First-principles data

1. tetragonal ordered PbHf<sub>0.25</sub>Zr<sub>0.25</sub>Ti<sub>0.5</sub>O<sub>3</sub> (No. 107): PBE (remark: doubtful: it includes the strain energy of another functional's geometry) heat of formation -2.37 eV per atom
2. rhombohedral LaY<sub>2</sub>AlO<sub>6</sub> (No. 146): PBEsol heat of formation -3.35 eV per atom
3. monoclinic Ta<sub>2</sub>MoReS<sub>8</sub> (No. 8), freestanding sheet, thickness 1 layer: vdW-DF (remark: doubtful: it includes the strain energy of another functional's geometry) heat of formation -0.94 eV per atom
4. tetragonal Mn<sub>2</sub>CuAuIn<sub>8</sub> (No. 89): PBEsol (remark: not the ground state; doubtful: it includes the strain energy of another functional's geometry) heat of formation 0.04 eV per atom
5. tetragonal YScN<sub>2</sub> (No. 123): PET-MAD-S 1.6 (machine-learned potential) heat of formation -2.02 eV per atom
6. TiO2 (Pnma): PBEsol heat of formation -3.10 eV per atom [experiment: TiO2 (phase not stated): formation enthalpy = -939.7 kJ/mol (298.15 K)]
7. trigonal Au<sub>2</sub>Cu (No. 164): r²SCAN (remark: doubtful: it includes the strain energy of another functional's geometry) heat of formation 0.00 eV per atom
8. Ti3Co3SiGe2 (P-6): AM05 heat of formation -0.74 eV per atom
9. C54 TiSi2 (Fddd): PBE (remark: doubtful: it includes the strain energy of another functional's geometry) heat of formation -0.55 eV per atom [experiment: formation enthalpy = -42.9 kcal/mol, or -0.62 eV/atom (orthorhombic)]
10. pyrite-type PdSe<sub>2</sub>: PBEsol (remark: doubtful: it includes the strain energy of another functional's geometry) heat of formation -0.28 eV per atom
11. rhombohedral GeSb<sub>2</sub>STe<sub>3</sub> (No. 160): LDA heat of formation -0.14 eV per atom
12. ordered ZrSnS<sub>2</sub>Te<sub>1.5</sub>Se<sub>0.5</sub>, freestanding sheet: MACE-MPA-0 (machine-learned potential) heat of formation -0.76 eV per atom
13. zinc-blende Si<sub>0.5</sub>Ge<sub>0.5</sub>: PBEsol (remark: doubtful: it includes the strain energy of another functional's geometry) heat of formation 0.02 eV per atom
14. In6As3SbP2 (P31m): PBE (remark: doubtful: it includes the strain energy of another functional's geometry) heat of formation -0.19 eV per atom
15. monoclinic ordered Al<sub>1.5</sub>Ga<sub>0.5</sub>O<sub>3</sub> (No. 8): MACE-MPA-0+D3(BJ) (machine-learned potential) heat of formation -2.93 eV per atom
16. cubic CaPt<sub>3</sub>O<sub>4</sub> (No. 223): r²SCAN (remark: doubtful: it includes the strain energy of another functional's geometry) heat of formation -1.26 eV per atom
17. rhombohedral Ti<sub>2</sub>C (No. 166): PET-MAD-S 1.6 (machine-learned potential) heat of formation -0.79 eV per atom
18. HfV2C3 (Immm): PBE (remark: doubtful: it includes the strain energy of another functional's geometry) heat of formation -0.55 eV per atom
19. In2Ga2As3P (Fmm2): PET-OMAD-S (machine-learned potential) heat of formation -0.25 eV per atom
20. monoclinic ordered Sn<sub>0.75</sub>Ge<sub>0.25</sub>S<sub>1.5</sub>Se<sub>0.5</sub> (No. 12): LDA heat of formation -0.41 eV per atom
21. monoclinic ordered PdGe<sub>0.5</sub>Si<sub>0.5</sub> (No. 11): PBE (remark: doubtful: it includes the strain energy of another functional's geometry) heat of formation -0.44 eV per atom
22. monoclinic ordered Mg<sub>0.4</sub>Cd<sub>0.4</sub>Hg<sub>0.2</sub>Se (No. 5): vdW-DF-cx (remark: doubtful: it includes the strain energy of another functional's geometry) heat of formation -0.79 eV per atom
23. monoclinic ordered LaIn<sub>4.5</sub>Ga<sub>1.5</sub> (No. 8): LDA (remark: doubtful: it includes the strain energy of another functional's geometry) heat of formation -0.32 eV per atom
24. Au2CuSn3 (P-3m1): PBE heat of formation -0.15 eV per atom
25. tetragonal CuSnO<sub>2</sub> (No. 99), freestanding sheet, thickness 1 layer: SevenNet-l3i5 (machine-learned potential) (remark: doubtful: it includes the strain energy of another functional's geometry) heat of formation -0.83 eV per atom
26. LiFe6Ge4 (R-3m): PET-OMat-S (machine-learned potential) heat of formation -0.16 eV per atom
27. orthorhombic Ti<sub>2</sub>N<sub>2</sub>O (No. 36): MACE-MPA-0+D3(BJ) (machine-learned potential) heat of formation -1.86 eV per atom
28. orthorhombic ordered TiNiGe<sub>0.5</sub>Si<sub>0.5</sub> (No. 31): PBE heat of formation -0.76 eV per atom
29. monoclinic Hf<sub>3</sub>VSe<sub>8</sub> (No. 12): PBE+rVV10L (remark: doubtful: it includes the strain energy of another functional's geometry) heat of formation -1.11 eV per atom
30. HfTi3O8 (I-42m): SevenNet-0 (machine-learned potential) heat of formation -3.12 eV per atom
31. rhombohedral TaTiB<sub>2</sub> (No. 166): AM05 (remark: doubtful: it includes the strain energy of another functional's geometry) heat of formation -0.59 eV per atom
32. monoclinic ordered Ba<sub>2</sub>GeSe<sub>2</sub>Te<sub>0.5</sub>S<sub>1.5</sub> (No. 6): MACE-MPA-0 (machine-learned potential) heat of formation -1.36 eV per atom